Simulation summary

amorphous SiO2 of ordinary density, built by bond switching, one H2O molecule
functional: transition-state theory on PBE0-D3(BJ) on r2SCAN+rVV10 geometries
remark: not checked against measurements; the glass is a bond-switching model; uncertain by an order of magnitude or more; a real film may be far more permeable; in some cells a lower path may be missing
log10 of the permeability in mol/(m s Pa) (dilute gas, 200 °C, median over 5 cells): -18.3
log10 of the permeability in mol/(m s Pa) (dilute gas, 400 °C, median over 5 cells): -17.4
log10 of the permeability in mol/(m s Pa) (dilute gas, 900 °C, median over 5 cells): -16.3